{"compound": "Nb2SrBaO6", "space_group": "Imm2", "system": "with the lattice vectors of BaSrTi2O6", "method": "DFT (r2SCAN)", "mean distance to the closest neighbouring atom [Å]": 2.144, "mean bond length between the Nb site and its 6 nearest neighbours [Å]": 1.983}
{"compound": "In2LiS3I", "space_group": "Cm", "system": "with the lattice vectors of LiIn2Se3I", "method": "hybrid DFT (HSE06)", "mean distance to the closest neighbouring atom [Å]": 2.535, "mean first-shell distance at the S site [Å]": 2.536}